Calculated properties

At the r²SCAN on HSE06 geometries level, F on O's site next to Si on Hf's site in HfO2 (Pca21) (charge 0, spin 1/2, on the O site with 3 Hf at a mean 2.10 Å, about C1 symmetry, nucleus: F with 2 Hf at 2.07 to 2.17 Å, part of the defect, 2.63 Å from the atom with the most spin) (remark: this charge is never the stable one; the electron may be partly the host's own; in a test radical the isotropic part was over 25% off the all-electron value) shows an isotropic ¹⁹F hyperfine coupling a of 253 MHz and an axial ¹⁹F hyperfine coupling b (A∥ = a + 2b) of 30.4 MHz.
According to HSE06 on r²SCAN geometries, a Ga atom (bonded to 4 O; 2.52 Å from the defect) at an O vacancy holding two H (charge +2; as one H on metal and a hydroxyl; the missing O was bonded to 2 Ga and 1 Zn; nearest metals Ga at 1.9 Å, Ga at 1.9 Å, Ga at 3.5 Å, Zn at 3.8 Å and Ga at 3.8 Å) in amorphous gallium-zinc oxide (1:1 Ga:Zn) (remark: such values missed their lab check; a learned potential made the glass; includes a lasting rearrangement of the glass; the sign means little, as η is near 1) has a quadrupole coupling C_Q of ⁷¹Ga of -26.3 MHz.
At the ωB97X-D3(BJ) level, gaseous NbCl5(NMe3)⁻ (doublet, anion of: pentachloro(trimethylamine)niobium) shows a Hirshfeld charge on the Nb atom of 0.57 e, a least positive Hirshfeld charge on one Cl atom of -0.36 e, a most positive Hirshfeld charge on one Cl atom of -0.27 e, a Hirshfeld charge on the trimethylamine ligand of -0.02 e, a Hirshfeld spin population on the Nb atom of 0.81 and a lowest Hirshfeld spin population on one Cl atom of 0.00.
According to DFT-r2SCAN, cleavage on the (100) plane of MgAl2O4 (Fd-3m) (spinel structure, cut between atomic planes 0.90 Å apart, with O outermost on one side and Mg on the other) (remark: on a k-mesh that may miss the band edges) has a calculated band gap (at a rigid opening of 0.15 Å) of 6.07 eV, a calculated band gap (at a rigid opening of 0.3 Å) of 5.78 eV, a calculated band gap (at a rigid opening of 0.45 Å) of 5.40 eV, a calculated band gap (at a rigid opening of 0.6 Å) of 4.96 eV, a calculated band gap (at a rigid opening of 0.8 Å) of 4.32 eV and a calculated band gap (at a rigid opening of 1.05 Å) of 3.51 eV.
According to rev-vdW-DF2, the band of the antisymmetric Ti-O stretch of O bonded to Mo and three Ti (one mode per cell) at the reacting site after the step O-H* + MoO2Cl2 → O-MoO2Cl* + HCl on TiN(111) with one monolayer of O continuing the lattice at the next N sites, every third O carrying H (0.9 nm² cell) (remark: an idealized termination; the product may have lower forms) has a mean length of the stretching bonds of 2.133 Å.
At the r²SCAN+rVV10//rev-vdW-DF2 level, the reaction Ru(PhEt)(chd)* → Ru(cyclo[CH2CHCHCHCHCH])(PhEt)* + H* on Ru(10-15) precovered with 5.9 O per nm² (1.69 nm² cell, PhEt: ethylbenzene, chd: 1,3-cyclohexadiene) (remark: the same calculation in rev-vdW-DF2 missed its lab check on clean surfaces' barriers; the layer rearranges into a higher form than its reference, and a lower one may exist; the search may have missed a lower arrangement of the layer) shows an energy of the transition state relative to the gas-phase reactant of -3.52 eV and an energy of the transition state less that on the clean surface, both relative to the gas of 2.38 eV.
At the r²SCAN ΔSCF on HSE06 geometries level, an N atom (bonded to 3 Si at 1.74 to 1.87 Å; 3.5 Å from the defect's centre; 3.7 Å into the amorphous Si3N4 from the interface at the Ga face (0001) of GaN) at an N vacancy (charge -1; 5.3 Å into the amorphous Si3N4 from the interface at the N face (000-1) of GaN) in a stack of Si₃N₄/GaN structure with polar interfaces (remark: atoms' shifts narrowly missed their lab check; one small model of the interface) shows a core-level N 1s binding-energy shift (relative to the same atom without the defect) of -0.35 eV.
According to optB88-vdW on rev-vdW-DF2 geometries, an ordered monolayer of the alkene C13H27N (Si-H* + R-CH=CH2 → Si-CH2CH2R*, R = 11-aminoundecyl) on Si(111) with every atop Si site capped by one H atom (3.13 molecules per nm², 2 per cell) (remark: not checked against measurements) has a reaction energy per molecule (from the uncoated surface and the gas, negative if favourable) of -2.69 eV.
At the binary-encounter-Bethe (BEB) theory on G0W0 levels//ωB97X-D3(BJ) level, gaseous W(CO)5(CNMe) (name: pentacarbonyl(methyl isocyanide)tungsten) (remark: not checked against measurements) shows a total electron-impact ionization cross section at 8 eV of 0.295 Å², a total electron-impact ionization cross section at 10 eV of 1.61 Å², a total electron-impact ionization cross section at 12 eV of 2.79 Å², a total electron-impact ionization cross section at 15 eV of 4.68 Å², a total electron-impact ionization cross section at 20 eV of 10.2 Å² and a total electron-impact ionization cross section at 30 eV of 18.8 Å².
At the PBEsol on r²SCAN geometries level, an extra Ni atom in amorphous Hf2Si2O5N2 (charge -1, Fermi level at mid-gap, mean over cells' lowest sites) (remark: not checked against measurements; a learned potential made the glass) shows a solution energy (against bulk Ni) of 2.33 eV and a solution energy (against a free Ni atom) of -3.12 eV.
At the HSE06 + transition-state theory with r²SCAN prefactors level, V_O defect in amorphous In-Zn oxide, In/Zn = 1/3 (mean over samples) (remark: a learned potential made the glass; not checked against measurements) shows a log10 of the defect's diffusivity in cm²/s (charge +2, at 100 °C) of -19.5, a log10 of the defect's diffusivity in cm²/s (charge +2, at 200 °C) of -15.6, a log10 of the defect's diffusivity in cm²/s (charge +2, at 300 °C) of -13.1 and a log10 of the defect's diffusivity in cm²/s (charge +2, at 400 °C) of -11.4.
At the PBEsol ΔSCF on r²SCAN+rVV10 geometries level, a Cl atom (bonded to Ta) of intact adsorbed TaCl5 on clean C54 TiSi₂(001) surface (coverage 0.64 per nm²) (remark: not checked against measurements; the thin slab distorts; the surface is metastable, as it has a lower form; at best metastable, as a reacted form is lower; a charge-transfer final state, so the main line may lie higher) shows a core-level Cl 2p3/2 binding-energy shift (relative to Cl bonded to Ta in gaseous TaCl5, a mean over 5 such atoms, after adding the adsorbate-free surface's work function) of -4.62 eV.